Compound; Symmetry; Case; Functional; Remark; Highest optical phonon frequency at Γ [1/cm]
SrCdF4; I41/a; -; PET-MAD-S 1.6+D3(BJ) (machine-learned potential); "doubtful; without LO-TO splitting"; 377
CaYC4; Cmmm; +3% uniaxial strain along [001]; HISS; without LO-TO splitting; 1935
BaThF₆; Fm3̄m, no. 225; -; hybrid DFT (HSE06); without LO-TO splitting; 549
NaLi₂BiCl₆; R3, no. 146; on the lattice of NaLi2BiBr6; DFT (r2SCAN); without LO-TO splitting; 325